Simulation summary

compound  space group  case  theory  mean P–C distance (defect P to 4 C neighbours) [Å]  total spin moment m<sub>spin</sub> [Bohr magnetons]
4H-SiC  P63mc  P on Si's site next to vanadium (V, which isn't a vacancy) on Si's site, 4H polytype, charge +1, C1 symmetry  r²SCAN  1.814  1